First-principles data

| Crystal | Symmetry | Case | Theory | Quadrupole coupling eQVzz/h of ⁶⁹Ga [MHz] | Field-gradient asymmetry η | Net spin on the atom (in its Voronoi cell) [electrons] | Net s spin on the atom (in its PAW sphere) [electrons] | Net p spin on the atom (in its PAW sphere) [electrons] | Net d spin on the atom (in its PAW sphere) [electrons] |
|---|---|---|---|---|---|---|---|---|---|
| Ga1 N1 | - | Co_i, charge +2, spin 3/2, about C3v symmetry, nucleus: Ga with 4 N at 1.93 to 2.00 Å, 4.03 Å from the atom with the most spin, mean of 3 alike | HSE06 | 20.2 | 0.14 | 0.013 | 0.004 | 0.009 | 0.002 |
| Ga1 In1 O4 Zn1 | P2/m, No. 10 | (Mg_Zn + Zn_Ga) complex, Ga and Zn ordered in rows, charge 0, spin 1/2, about C1 symmetry, nucleus: Ga with 5 O at 1.88 to 2.00 Å, 1.94 Å from the atom with the most spin | HSE06 | 23.9 | 0.01 | -0.011 | -0.004 | -0.009 | -0.001 |